orthorhombic GaAlPBi [Pmm2] was studied in PET-MAD-S 1.6 (machine-learned potential), where its volume equals 25.8 Å³ per atom.

Within DFT-HSE06, monoclinic Bi2Au2Ba [P21/m] is found to have a volume of 28.8 Å³ per atom.

orthorhombic InNaSeTe [I212121] was studied in SevenNet-0 (machine-learned potential) (remark: doubtful: it relaxed to a cell whose proportions differ from the given one's by over 8%), where its shear modulus (Hill average) equals 7.21 GPa, its Young's modulus (Hill average) equals 19.47 GPa, its Poisson's ratio (Hill average) equals 0.351, its longitudinal speed of sound in a polycrystal equals 2.792 km/s, its transverse speed of sound in a polycrystal equals 1.338 km/s and its elastic Debye temperature equals 136.2 K.

Within BLYP, trigonal SnIn2Rh2 [P-3m1] (+3% (0001) biaxial strain, out-of-plane dimension fixed) is found to have a density of states within about 0.2 eV of the Fermi level of 0.730 states/eV per atom, an energy relative to the unstrained cell of 18.88 meV/atom and a mean in-plane stress, positive in tension of 4.500 GPa.

Within r2SCAN0, Ti2Ge5C7 [R3m] is found to have a calculated band gap of 2.20 eV.

cubic AuCaSrP [F-43m] was studied in DFT-HSE06, where its density equals 5.955 g/cm³, its mean distance to the nearest neighbour equals 3.182 Å, its lattice constant a equals 7.348 Å and its mean distance from the P site to its 8 nearest neighbours equals 3.182 Å.

Within DFT-HSE06, monoclinic La2AsTe [C2/m] is found to have a volume of 31.5 Å³ per atom.

Ag3NO3Se [R3c] was studied in DFT-PBEsol, where its energy of formation equals -0.03 eV per atom.

LiCu2VSe4 [P-42m] was studied in mBEEF (remark: doubtful), where its mean electron mass equals 2.06 electron masses.

Within DFT-HSE06, KHg2InSe4 [I222] is found to have an energy of formation of -0.66 eV per atom.

Within WC, Sc2PBi [P63/mmc] (at 0.5 GPa) is found to have a density of states within about 0.2 eV of the Fermi level of 0.522 states/eV per atom.

trigonal Zn3Be3S4Te2 [P3m1] was studied in DFT-r2SCAN (remark: without LO-TO splitting), where its top optical phonon equals 612 cm⁻¹.

trigonal GeSi3 [P-3m1] was studied in DFT-HSE06, where its calculated smallest direct gap equals 1.391 eV.

Within DFT-HSE06, orthorhombic NiGe [Pnma] (-2% biaxial strain in the (001) plane) (remark: doubtful) is found to have an energy relative to the unstrained cell of 9.573 meV/atom.

monoclinic Pb2SrBa3S8 [C2] was studied in DFT-r2SCAN, where its mean electron mass equals 0.77 electron masses.

tetragonal Al7As5Sb2 [I-4m2] was studied in PET-OMat-S (machine-learned potential) (remark: without LO-TO splitting), where its top optical phonon equals 369 cm⁻¹.

orthorhombic Al2NiSc [Cmcm] was studied in DFT-r2SCAN, where its elastic Debye temperature equals 551.4 K.

orthorhombic MoWTaTi [Cmm2] was studied in r2SCAN+SOC, where its energy of formation equals -0.04 eV per atom.

antiperovskite SnCa3O [Pm-3m] (ε_biax = -0.75% in the (111) plane) was studied in DFT-HSE06, where its calculated band gap equals 0.37 eV.

Within DFT-PBEsol, rhombohedral Ga2RaH6 [R3m] (remark: without LO-TO splitting) is found to have a top optical phonon of 1758 cm⁻¹.

tetragonal PdPtHf4 [P4/mmm] (-2.4% [001] uniaxial strain) was studied in DFT-HSE06, where its density of states within about 0.2 eV of the Fermi level equals 0.438 states/eV per atom, its energy relative to the unstrained cell equals 2.972 meV/atom and its uniaxial stress, positive in tension equals -2.004 GPa.

Within r2SCAN+D3(BJ), orthorhombic VTi3Si4 [Pmmm] is found to have an energy of formation of -0.52 eV per atom.

Within DFT-PBEsol, ZrTiRuN3 [P312] (remark: doubtful) is found to have a resistivity from phonons at 300 K (in the basal plane) of 135.0 μΩ cm, a resistivity from phonons at 300 K (along c) of 152.5 μΩ cm, an electron-phonon coupling constant λ of 1.379 and an electrons' mean free path at 300 K of 1.284 nm.

cubic PdSr3Ba [Pm-3m] was studied in PET-OMat-S (machine-learned potential), where its bulk modulus equals 19 GPa.